Calculated properties

We ran LC-ωPBE-D3(BJ)/SMD//B3LYP-D4 on the H2O2 + Si(OH)3(AsH2) reaction yielding H2O + Si(OH)3(OAsH2) in water (undissociated species, c = 1 mol/L, pure H2O as implicit solvent only) (remark: checked against only a few measurements) and found that its ΔG_rxn at 25 °C is -389.8 kJ/mol.

When an O atom (neighbours Ga at 1.86 Å (which has 4 O), Ga at 1.88 Å (4 O), Zn at 1.95 Å (4 O); 2.39 Å from the defect) at an O vacancy (charge 0; the missing O was bonded to 2 In, 1 Ga and 1 Zn; nearest metals In at 1.8 Å, In at 1.9 Å, Ga at 2.2 Å, Zn at 2.5 Å and Ga at 3.6 Å) in amorphous mixed oxide of indium, gallium and zinc in the atomic proportions 1:3:2 is calculated with r²SCAN with a full core hole (remark: such values missed their lab check; a learned potential made the glass), the oxygen K-edge absorption threshold shift ΔE relative to the same atom in the absence of the defect is 0.32 eV and the O K-edge XANES centroid shift (same atom, with defect minus without) is 0.04 eV.